Relaxed structures from a DFT study of the ligand transfer F* + Al(CH3)3 → CH3* + AlF(CH3)2, which hands CH3 to a top Al atom (originally bonded to 5 F; already with 1 CH3 in place of as many F) on α-AlF3(01-12) at its fivefold site

They can include metastable forms and reference structures, such as a clean host or a free molecule. Learned potentials proposed many of the starting structures, and made any amorphous part.

A slab (Al49C4F143H12), relaxed in r2SCAN+rVV10 with the first 56 atoms held:
208
Lattice="13.872 0 0 0.5614 13.8607 0 0 0 27.5" pbc="T T F"
F 6.68 0.451 6
F 13.616 0.451 6.001
F 3.353 3.916 6
F 10.285 3.914 6.001
F 6.958 7.379 6.001
F 13.898 7.383 6
F 3.633 10.847 6
F 10.57 10.849 6
F 1.965 0.369 7.363
F 8.901 0.369 7.363
F 3.991 1.794 7.396
F 10.927 1.794 7.397
F 5.574 3.834 7.363
F 12.509 3.834 7.362
F 0.663 5.26 7.395
F 7.6 5.259 7.396
F 2.246 7.3 7.363
F 9.181 7.299 7.362
F 4.272 8.725 7.396
F 11.207 8.725 7.395
F 5.854 10.765 7.363
F 12.791 10.765 7.363
F 0.944 12.19 7.396
F 7.88 12.19 7.396
Al 0.153 0.141 7.579
Al 7.089 0.141 7.579
Al 3.762 3.606 7.579
Al 10.697 3.606 7.58
Al 0.434 7.072 7.579
Al 7.37 7.071 7.579
Al 4.042 10.536 7.579
Al 10.978 10.537 7.579
Al 3.605 0.18 7.966
Al 10.541 0.18 7.967
Al 0.277 3.646 7.966
Al 7.214 3.645 7.967
Al 3.886 7.111 7.966
Al 10.822 7.111 7.965
Al 0.559 10.576 7.966
Al 7.494 10.576 7.966
F 6.93 1.913 8.076
F 13.866 1.913 8.076
F 2.002 3.298 8.083
F 8.938 3.297 8.086
F 3.603 5.378 8.076
F 10.539 5.378 8.075
F 5.611 6.763 8.085
F 12.546 6.763 8.082
F 7.211 8.843 8.075
F 14.147 8.843 8.077
F 2.283 10.227 8.084
F 9.219 10.228 8.083
F 3.883 12.308 8.076
F 10.819 12.308 8.077
F 5.891 13.693 8.084
F 12.827 13.693 8.084
F 4.14 3.341 9.417
F 0.819 6.801 9.417
F 7.744 6.811 9.424
F 4.424 10.274 9.418
F 1.108 13.727 9.418
F 8.023 13.738 9.428
F 11.042 3.353 9.48
F 11.324 10.272 9.469
F 3.297 0.61 9.616
F 10.184 0.622 9.587
F 6.929 4.077 9.618
F 13.847 4.065 9.615
F 3.572 7.544 9.613
F 10.497 7.522 9.611
F 7.21 11.012 9.618
F 14.122 11.005 9.613
F 12.396 0.577 10.819
F 5.463 0.616 10.91
F 0.686 2.002 10.881
F 7.604 2.018 10.884
F 2.134 4.07 10.863
F 4.275 5.494 10.875
F 11.205 5.46 10.926
F 5.736 7.547 10.885
F 12.672 7.513 10.855
F 0.964 8.944 10.872
F 7.882 8.957 10.882
F 2.415 11.008 10.863
F 4.557 12.426 10.876
F 11.481 12.384 10.853
F 9.073 4.054 10.992
F 9.355 10.998 10.991
Al 0.274 0.273 11.129
Al 7.214 0.284 11.145
Al 3.877 3.752 11.131
Al 0.551 7.204 11.129
Al 7.488 7.216 11.14
Al 4.16 10.683 11.13
Al 10.676 0.255 11.247
Al 10.83 3.725 11.275
Al 4.021 7.222 11.347
Al 10.955 7.191 11.326
Al 0.706 10.673 11.343
Al 11.109 10.656 11.251
Al 3.741 0.292 11.35
Al 0.425 3.739 11.352
Al 7.345 3.755 11.358
Al 7.627 10.685 11.358
F 10.447 1.981 11.629
F 3.484 2.052 11.614
F 5.585 3.425 11.583
F 12.571 3.377 11.607
F 7.083 5.524 11.611
F 14.046 5.505 11.614
F 2.27 6.891 11.614
F 9.197 6.889 11.613
F 10.716 8.943 11.635
F 3.766 8.987 11.612
F 12.846 10.329 11.615
F 5.87 10.362 11.593
F 14.322 12.441 11.614
F 7.369 12.455 11.62
F 2.548 13.819 11.625
F 9.496 13.804 11.603
F 13.779 0.733 12.88
F 6.983 0.755 12.907
F 3.584 4.224 12.869
F 7.199 7.698 12.884
F 14.101 7.686 12.859
F 3.866 11.157 12.87
F 11.66 13.714 12.934
F 10.629 4.088 13.018
F 11.342 6.895 13.032
F 10.912 11.075 13.018
F 4.144 0.018 13.067
F 0.866 3.45 13.055
F 7.628 3.468 13.075
F 4.418 6.957 13.067
F 1.145 10.427 13.058
F 7.932 10.415 13.082
F 11.167 1.976 14.293
F 12.733 4.1 14.346
F 2.111 0.679 14.354
F 4.27 2.16 14.396
F 0.987 5.631 14.356
F 7.841 5.639 14.393
F 2.4 7.619 14.387
F 11.478 8.964 14.381
F 4.555 9.1 14.401
F 13.009 11.081 14.352
F 8.155 12.578 14.42
Al 0.377 0.459 14.521
Al 3.967 3.903 14.524
F 5.701 4.13 14.49
Al 0.667 7.35 14.496
Al 7.568 7.364 14.535
Al 4.254 10.835 14.522
F 5.991 11.077 14.498
F 1.212 12.59 14.469
Al 10.869 0.31 14.587
Al 7.292 0.435 14.572
F 9.327 7.588 14.567
F 9.097 0.645 14.72
Al 11.12 7.262 14.798
Al 11.295 10.735 14.843
Al 3.861 0.426 14.889
Al 11.007 3.777 14.903
Al 0.551 3.898 14.888
Al 7.487 3.887 14.907
Al 4.148 7.354 14.9
Al 0.838 10.808 14.885
Al 7.77 10.809 14.908
F 9.206 3.52 14.962
F 9.517 10.488 14.991
F 5.658 0.094 15.112
F 12.574 0.131 15.145
F 2.356 3.555 15.094
F 3.815 5.56 15.116
F 10.752 5.576 15.091
F 5.94 7.038 15.111
F 12.914 6.991 15.078
F 0.506 8.999 15.1
F 2.634 10.497 15.093
F 4.092 12.49 15.111
F 0.254 2.073 15.163
F 7.139 2.065 15.166
F 7.423 9.006 15.152
F 11.074 12.579 15.172
F 3.536 0.841 16.467
F 7.245 4.31 16.504
F 0.349 4.378 16.471
F 10.944 7.622 16.546
F 3.841 7.786 16.479
F 0.589 11.173 16.498
F 7.56 11.228 16.512
H 12.517 9.661 16.713
C 11.335 3.242 16.764
C 11.659 10.344 16.788
H 12.229 2.629 16.912
H 10.697 9.944 17.127
H 10.482 2.684 17.172
H 11.471 4.098 17.432
H 11.96 11.166 17.432
H 0.412 8.281 17.615
H 13.604 6.647 17.75
Al 11.726 8.359 18.014
C 13.54 7.671 18.136
H 9.418 8.797 19.048
H 13.869 7.626 19.178
C 10.396 8.473 19.412
H 10.257 7.505 19.901
H 10.697 9.178 20.192

A slab (Al49C4F143H12), relaxed in r2SCAN+rVV10 with the first 56 atoms held:
208
Lattice="13.872 0 0 0.5614 13.8607 0 0 0 27.5" pbc="T T F"
F 6.68 0.451 6
F 13.616 0.451 6.001
F 3.353 3.916 6
F 10.285 3.914 6.001
F 6.958 7.379 6.001
F 13.898 7.383 6
F 3.633 10.847 6
F 10.57 10.849 6
F 1.965 0.369 7.363
F 8.901 0.369 7.363
F 3.991 1.794 7.396
F 10.927 1.794 7.397
F 5.574 3.834 7.363
F 12.509 3.834 7.362
F 0.663 5.26 7.395
F 7.6 5.259 7.396
F 2.246 7.3 7.363
F 9.181 7.299 7.362
F 4.272 8.725 7.396
F 11.207 8.725 7.395
F 5.854 10.765 7.363
F 12.791 10.765 7.363
F 0.944 12.19 7.396
F 7.88 12.19 7.396
Al 0.153 0.141 7.579
Al 7.089 0.141 7.579
Al 3.762 3.606 7.579
Al 10.697 3.606 7.58
Al 0.434 7.072 7.579
Al 7.37 7.071 7.579
Al 4.042 10.536 7.579
Al 10.978 10.537 7.579
Al 3.605 0.18 7.966
Al 10.541 0.18 7.967
Al 0.277 3.646 7.966
Al 7.214 3.645 7.967
Al 3.886 7.111 7.966
Al 10.822 7.111 7.965
Al 0.559 10.576 7.966
Al 7.494 10.576 7.966
F 6.93 1.913 8.076
F 13.866 1.913 8.076
F 2.002 3.298 8.083
F 8.938 3.297 8.086
F 3.603 5.378 8.076
F 10.539 5.378 8.075
F 5.611 6.763 8.085
F 12.546 6.763 8.082
F 7.211 8.843 8.075
F 14.147 8.843 8.077
F 2.283 10.227 8.084
F 9.219 10.228 8.083
F 3.883 12.308 8.076
F 10.819 12.308 8.077
F 5.891 13.693 8.084
F 12.827 13.693 8.084
F 4.14 3.341 9.417
F 0.819 6.801 9.418
F 7.744 6.811 9.424
F 4.424 10.273 9.418
F 1.107 13.728 9.418
F 8.023 13.737 9.427
F 11.043 3.353 9.478
F 11.324 10.271 9.469
F 3.297 0.609 9.617
F 10.185 0.621 9.587
F 6.926 4.078 9.617
F 13.845 4.066 9.615
F 3.573 7.543 9.614
F 10.499 7.522 9.612
F 7.209 11.012 9.618
F 14.122 11.005 9.613
F 12.396 0.578 10.822
F 5.462 0.616 10.911
F 0.684 2.002 10.881
F 7.603 2.018 10.881
F 2.133 4.07 10.862
F 4.274 5.494 10.876
F 11.206 5.46 10.925
F 5.736 7.547 10.887
F 12.673 7.514 10.859
F 0.964 8.944 10.873
F 7.883 8.957 10.881
F 2.415 11.008 10.863
F 4.556 12.425 10.877
F 11.48 12.383 10.851
F 9.072 4.054 10.987
F 9.355 10.997 10.99
Al 0.274 0.274 11.13
Al 7.213 0.284 11.144
Al 3.876 3.752 11.13
Al 0.551 7.204 11.13
Al 7.488 7.216 11.14
Al 4.16 10.682 11.13
Al 10.676 0.254 11.248
Al 10.828 3.725 11.272
Al 4.021 7.222 11.348
Al 10.956 7.19 11.328
Al 0.706 10.674 11.344
Al 11.109 10.655 11.25
Al 3.74 0.292 11.351
Al 0.424 3.739 11.351
Al 7.345 3.754 11.355
Al 7.628 10.685 11.357
F 10.445 1.983 11.624
F 3.484 2.052 11.614
F 5.584 3.425 11.583
F 12.569 3.378 11.608
F 7.083 5.523 11.611
F 14.046 5.505 11.614
F 2.27 6.892 11.615
F 9.198 6.889 11.614
F 10.716 8.942 11.637
F 3.766 8.986 11.612
F 12.847 10.328 11.615
F 5.87 10.361 11.593
F 14.322 12.441 11.615
F 7.369 12.455 11.62
F 2.547 13.82 11.626
F 9.495 13.804 11.602
F 13.781 0.735 12.883
F 6.984 0.756 12.906
F 3.581 4.223 12.868
F 7.203 7.7 12.883
F 14.104 7.688 12.86
F 3.865 11.155 12.871
F 11.658 13.706 12.933
F 10.624 4.097 13.014
F 11.341 6.891 13.037
F 10.911 11.072 13.018
F 4.141 0.02 13.069
F 0.864 3.448 13.054
F 7.631 3.464 13.07
F 4.416 6.957 13.069
F 1.144 10.43 13.059
F 7.934 10.416 13.081
F 11.178 1.977 14.239
F 12.732 4.097 14.349
F 0.987 5.631 14.343
F 2.111 0.681 14.364
F 4.269 2.16 14.402
F 7.845 5.637 14.38
F 2.402 7.617 14.402
F 11.476 8.961 14.388
F 4.554 9.099 14.406
F 13.007 11.08 14.352
F 8.16 12.581 14.42
Al 0.375 0.464 14.526
Al 3.968 3.902 14.521
F 5.701 4.131 14.475
Al 0.669 7.351 14.497
Al 7.572 7.361 14.534
Al 4.254 10.834 14.523
F 5.991 11.075 14.492
F 1.207 12.594 14.474
Al 10.871 0.319 14.584
Al 7.294 0.438 14.571
F 9.331 7.578 14.576
F 9.1 0.655 14.717
Al 11.124 7.255 14.805
Al 11.293 10.738 14.843
Al 3.863 0.424 14.892
Al 11.003 3.762 14.889
Al 0.553 3.901 14.883
Al 7.484 3.888 14.9
Al 4.154 7.351 14.904
Al 0.836 10.81 14.887
Al 7.769 10.81 14.906
F 9.203 3.516 14.96
F 9.515 10.491 14.994
F 5.66 0.093 15.109
F 2.356 3.555 15.092
F 3.819 5.557 15.118
F 10.768 5.564 15.107
F 5.946 7.034 15.108
F 12.919 6.99 15.083
F 0.506 9 15.1
F 7.428 9.005 15.149
F 2.633 10.498 15.094
F 4.092 12.488 15.111
F 12.572 0.143 15.15
F 0.254 2.079 15.169
F 7.136 2.068 15.165
F 11.076 12.585 15.169
F 3.54 0.839 16.471
F 7.237 4.323 16.492
F 0.36 4.394 16.466
F 3.857 7.778 16.486
F 0.586 11.172 16.5
F 7.557 11.226 16.511
F 10.948 7.619 16.552
C 11.284 3.166 16.741
H 12.512 9.664 16.714
C 11.654 10.347 16.789
H 10.745 2.225 16.945
H 12.32 3.013 17.046
H 10.69 9.946 17.123
H 11.952 11.169 17.434
H 10.854 3.875 17.457
H 0.403 8.294 17.632
H 13.598 6.66 17.78
Al 11.716 8.369 18.02
C 13.531 7.688 18.157
H 9.391 8.774 19.027
H 13.856 7.653 19.2
C 10.374 8.484 19.407
H 10.254 7.526 19.921
H 10.65 9.216 20.171

A slab (Al49C4F143H12), relaxed in r2SCAN+rVV10 with the first 56 atoms held:
208
Lattice="13.872 0 0 0.5614 13.8607 0 0 0 27.5" pbc="T T F"
F 6.68 0.451 6
F 13.616 0.451 6.001
F 3.353 3.916 6
F 10.285 3.914 6.001
F 6.958 7.379 6.001
F 13.898 7.383 6
F 3.633 10.847 6
F 10.57 10.849 6
F 1.965 0.369 7.363
F 8.901 0.369 7.363
F 3.991 1.794 7.396
F 10.927 1.794 7.397
F 5.574 3.834 7.363
F 12.509 3.834 7.362
F 0.663 5.26 7.395
F 7.6 5.259 7.396
F 2.246 7.3 7.363
F 9.181 7.299 7.362
F 4.272 8.725 7.396
F 11.207 8.725 7.395
F 5.854 10.765 7.363
F 12.791 10.765 7.363
F 0.944 12.19 7.396
F 7.88 12.19 7.396
Al 0.153 0.141 7.579
Al 7.089 0.141 7.579
Al 3.762 3.606 7.579
Al 10.697 3.606 7.58
Al 0.434 7.072 7.579
Al 7.37 7.071 7.579
Al 4.042 10.536 7.579
Al 10.978 10.537 7.579
Al 3.605 0.18 7.966
Al 10.541 0.18 7.967
Al 0.277 3.646 7.966
Al 7.214 3.645 7.967
Al 3.886 7.111 7.966
Al 10.822 7.111 7.965
Al 0.559 10.576 7.966
Al 7.494 10.576 7.966
F 6.93 1.913 8.076
F 13.866 1.913 8.076
F 2.002 3.298 8.083
F 8.938 3.297 8.086
F 3.603 5.378 8.076
F 10.539 5.378 8.075
F 5.611 6.763 8.085
F 12.546 6.763 8.082
F 7.211 8.843 8.075
F 14.147 8.843 8.077
F 2.283 10.227 8.084
F 9.219 10.228 8.083
F 3.883 12.308 8.076
F 10.819 12.308 8.077
F 5.891 13.693 8.084
F 12.827 13.693 8.084
F 4.136 3.339 9.415
F 0.818 6.806 9.415
F 11.36 10.247 9.411
F 4.419 10.28 9.425
F 1.102 13.727 9.422
F 8.025 13.732 9.423
F 11.046 3.355 9.483
F 7.723 6.84 9.476
F 3.297 0.604 9.619
F 10.189 0.635 9.585
F 6.934 4.067 9.618
F 13.847 4.065 9.615
F 3.593 7.548 9.616
F 10.51 7.524 9.613
F 7.177 10.99 9.616
F 14.106 11.009 9.612
F 12.393 0.576 10.837
F 12.677 7.532 10.842
F 11.482 12.391 10.802
F 5.463 0.613 10.922
F 0.684 2.001 10.884
F 7.613 2.005 10.871
F 2.133 4.07 10.866
F 4.272 5.493 10.876
F 11.231 5.464 10.948
F 0.94 8.957 10.879
F 2.4 11.011 10.868
F 9.346 10.995 10.865
F 4.55 12.425 10.885
F 9.082 4.043 10.995
F 5.743 7.551 10.966
F 7.881 8.952 10.954
Al 0.276 0.278 11.133
Al 7.216 0.282 11.14
Al 3.881 3.752 11.132
Al 0.548 7.206 11.127
Al 4.154 10.683 11.14
Al 11.089 10.656 11.117
Al 10.675 0.26 11.246
Al 10.834 3.728 11.276
Al 7.495 7.205 11.26
Al 10.966 7.196 11.333
Al 0.693 10.681 11.341
Al 7.624 10.681 11.348
Al 3.739 0.292 11.356
Al 0.426 3.743 11.352
Al 7.348 3.743 11.359
Al 4.023 7.224 11.356
F 3.478 2.048 11.612
F 10.451 1.977 11.644
F 5.585 3.406 11.572
F 12.573 3.369 11.606
F 7.087 5.491 11.625
F 14.039 5.508 11.612
F 2.259 6.9 11.595
F 9.237 6.871 11.623
F 3.753 8.995 11.611
F 10.719 8.972 11.611
F 5.868 10.377 11.626
F 12.807 10.366 11.612
F 14.31 12.446 11.617
F 7.377 12.453 11.599
F 2.543 13.818 11.632
F 9.504 13.788 11.595
F 7.013 0.736 12.909
F 13.774 0.727 12.892
F 3.593 4.212 12.87
F 14.103 7.694 12.86
F 10.788 11.135 12.878
F 3.818 11.162 12.873
F 10.641 4.094 13.018
F 11.437 6.995 13.04
F 7.281 7.605 13.003
F 11.635 13.671 12.951
F 4.133 0.012 13.075
F 0.862 3.446 13.053
F 7.623 3.403 13.064
F 4.344 6.959 13.073
F 1.078 10.438 13.072
F 8.049 10.498 13.057
F 11.181 1.958 14.274
F 12.736 4.101 14.343
F 0.969 5.633 14.346
F 7.874 5.567 14.331
F 2.105 0.654 14.391
F 4.268 2.147 14.399
F 2.38 7.627 14.427
F 9.429 7.677 14.394
F 4.524 9.125 14.435
F 5.979 11.137 14.391
F 12.923 11.079 14.373
F 8.201 12.58 14.411
Al 0.373 0.456 14.533
Al 3.971 3.897 14.528
F 5.703 4.11 14.509
Al 0.658 7.353 14.499
Al 4.242 10.846 14.518
Al 11.197 10.806 14.521
F 1.165 12.578 14.469
Al 10.881 0.304 14.606
Al 7.302 0.43 14.58
F 11.528 9.085 14.553
F 9.131 0.6 14.794
Al 7.644 7.298 14.82
Al 11.116 7.289 14.811
Al 3.872 0.42 14.902
F 9.226 3.473 14.941
Al 11.009 3.783 14.889
Al 0.555 3.897 14.884
Al 7.507 3.891 14.886
Al 4.148 7.344 14.911
Al 0.815 10.798 14.906
Al 7.736 10.825 14.865
F 5.88 7.009 15.034
F 7.378 9.105 14.996
F 5.671 0.072 15.102
F 2.35 3.53 15.077
F 3.783 5.541 15.122
F 10.747 5.592 15.077
F 12.908 7.017 15.106
F 0.486 9.009 15.104
F 2.603 10.531 15.111
F 9.584 10.532 15.114
F 4.09 12.487 15.138
F 12.562 0.115 15.171
F 7.159 2.047 15.168
F 0.237 2.068 15.165
F 11.116 12.497 15.187
F 3.573 0.833 16.485
F 7.288 4.253 16.504
F 0.37 4.374 16.468
F 3.839 7.763 16.496
F 14.317 11.19 16.485
F 7.507 11.262 16.464
F 10.939 7.659 16.55
C 11.356 3.27 16.753
H 8.895 6.337 16.774
C 8.148 7.136 16.773
H 12.03 2.412 16.867
H 8.467 8.181 16.885
H 10.429 3.022 17.283
H 11.841 4.065 17.325
H 7.34 6.896 17.459
H 9.382 10.17 17.938
Al 9.936 7.641 18.083
C 9.926 9.51 18.62
H 10.182 5.163 18.717
H 10.956 9.881 18.691
C 10.385 6.124 19.192
H 11.443 6.131 19.473
H 9.481 9.651 19.608
H 9.813 6.151 20.124

A slab (Al48C2F142H6), relaxed in r2SCAN+rVV10 with the first 56 atoms held:
198
Lattice="13.872 0 0 0.5614 13.8607 0 0 0 27.5" pbc="T T F"
F 6.68 0.451 6
F 13.616 0.451 6.001
F 3.353 3.916 6
F 10.285 3.914 6.001
F 6.958 7.379 6.001
F 13.898 7.383 6
F 3.633 10.847 6
F 10.57 10.849 6
F 1.965 0.369 7.363
F 8.901 0.369 7.363
F 3.991 1.794 7.396
F 10.927 1.794 7.397
F 5.574 3.834 7.363
F 12.509 3.834 7.362
F 0.663 5.26 7.395
F 7.6 5.259 7.396
F 2.246 7.3 7.363
F 9.181 7.299 7.362
F 4.272 8.725 7.396
F 11.207 8.725 7.395
F 5.854 10.765 7.363
F 12.791 10.765 7.363
F 0.944 12.19 7.396
F 7.88 12.19 7.396
Al 0.153 0.141 7.579
Al 7.089 0.141 7.579
Al 3.762 3.606 7.579
Al 10.697 3.606 7.58
Al 0.434 7.072 7.579
Al 7.37 7.071 7.579
Al 4.042 10.536 7.579
Al 10.978 10.537 7.579
Al 3.605 0.18 7.966
Al 10.541 0.18 7.967
Al 0.277 3.646 7.966
Al 7.214 3.645 7.967
Al 3.886 7.111 7.966
Al 10.822 7.111 7.965
Al 0.559 10.576 7.966
Al 7.494 10.576 7.966
F 6.93 1.913 8.076
F 13.866 1.913 8.076
F 2.002 3.298 8.083
F 8.938 3.297 8.086
F 3.603 5.378 8.076
F 10.539 5.378 8.075
F 5.611 6.763 8.085
F 12.546 6.763 8.082
F 7.211 8.843 8.075
F 14.147 8.843 8.077
F 2.283 10.227 8.084
F 9.219 10.228 8.083
F 3.883 12.308 8.076
F 10.819 12.308 8.077
F 5.891 13.693 8.084
F 12.827 13.693 8.084
F 4.138 3.338 9.417
F 11.065 3.349 9.436
F 0.809 6.804 9.424
F 7.753 6.804 9.423
F 4.422 10.268 9.424
F 11.36 10.266 9.425
F 1.092 13.731 9.421
F 8.027 13.728 9.42
F 3.293 0.601 9.615
F 10.24 0.598 9.624
F 6.9 4.079 9.609
F 13.837 4.077 9.611
F 3.579 7.535 9.617
F 10.52 7.526 9.623
F 7.182 10.996 9.615
F 14.12 10.998 9.616
F 5.455 0.591 10.883
F 12.396 0.598 10.888
F 0.675 2.013 10.866
F 7.596 2.011 10.859
F 2.132 4.07 10.856
F 9.062 4.063 10.904
F 4.278 5.483 10.882
F 11.218 5.481 10.893
F 5.746 7.533 10.885
F 12.674 7.519 10.911
F 0.95 8.944 10.873
F 7.89 8.941 10.881
F 2.415 10.989 10.883
F 9.351 10.983 10.872
F 4.559 12.408 10.885
F 11.498 12.413 10.891
Al 0.273 0.276 11.137
Al 7.212 0.274 11.136
Al 3.874 3.741 11.133
Al 0.561 7.204 11.139
Al 7.495 7.202 11.139
Al 4.168 10.67 11.141
Al 11.103 10.672 11.14
Al 10.819 3.743 11.169
Al 0.421 3.741 11.339
Al 7.34 3.74 11.335
Al 7.639 10.672 11.348
Al 3.741 0.279 11.352
Al 10.685 0.283 11.381
Al 4.033 7.209 11.352
Al 10.962 7.197 11.369
Al 0.7 10.673 11.35
F 3.486 2.042 11.61
F 10.428 2.049 11.63
F 5.584 3.417 11.586
F 12.545 3.412 11.6
F 7.096 5.508 11.607
F 14.049 5.507 11.617
F 2.279 6.887 11.614
F 9.21 6.881 11.621
F 3.78 8.971 11.618
F 10.719 8.963 11.626
F 5.886 10.346 11.611
F 12.819 10.346 11.613
F 7.389 12.433 11.613
F 14.322 12.435 11.614
F 2.551 13.811 11.608
F 9.487 13.817 11.612
F 6.903 0.732 12.872
F 13.851 0.742 12.872
F 3.576 4.203 12.876
F 10.534 4.235 12.903
F 7.218 7.672 12.884
F 14.133 7.685 12.871
F 3.871 11.13 12.881
F 10.791 11.152 12.866
F 7.654 3.431 13.043
F 0.872 3.466 13.039
F 4.117 0.006 13.073
F 11.065 0.037 13.1
F 4.44 6.937 13.069
F 11.31 6.877 13.125
F 1.094 10.391 13.068
F 8.033 10.397 13.066
F 12.712 4.153 14.235
F 7.83 5.573 14.338
F 11.48 9.073 14.287
F 9.043 0.635 14.442
F 4.235 2.136 14.413
F 0.983 5.63 14.406
F 2.432 7.595 14.387
F 4.576 9.068 14.424
F 6.026 11.017 14.432
F 12.958 11.004 14.432
F 1.23 12.53 14.384
F 8.165 12.523 14.42
Al 0.372 0.412 14.521
Al 7.31 0.402 14.52
F 2.115 0.623 14.461
F 11.27 2.168 14.487
Al 3.957 3.874 14.531
F 5.701 4.078 14.48
Al 7.595 7.304 14.529
Al 0.7 7.362 14.508
Al 4.282 10.804 14.529
Al 11.213 10.814 14.508
Al 10.952 3.914 14.581
F 9.361 7.428 14.566
Al 3.885 0.388 14.921
F 9.235 3.465 14.918
Al 7.484 3.825 14.879
Al 0.528 3.875 14.855
Al 4.177 7.324 14.91
Al 11.153 7.382 14.933
Al 0.855 10.798 14.909
Al 7.794 10.774 14.909
Al 10.816 0.434 15.025
F 5.68 0.061 15.077
F 12.645 0.066 15.122
F 7.137 2.036 15.147
F 0.235 2.075 15.094
F 2.332 3.569 15.117
F 3.842 5.532 15.116
F 5.973 7.01 15.118
F 12.932 7.043 15.064
F 0.558 8.992 15.143
F 7.506 8.962 15.11
F 2.653 10.477 15.092
F 9.593 10.459 15.085
F 4.146 12.446 15.137
F 11.085 12.44 15.131
C 10.891 5.213 16.064
F 14.031 4.297 16.426
F 3.632 0.802 16.51
F 7.312 4.296 16.471
H 9.927 5.537 16.459
H 11.694 5.806 16.501
F 3.868 7.733 16.492
F 10.951 7.996 16.471
F 0.578 11.228 16.491
F 7.516 11.169 16.499
H 11.073 4.301 16.677
C 10.469 0.866 16.893
H 9.814 1.737 17.007
H 9.984 0.049 17.437
H 11.384 1.092 17.449
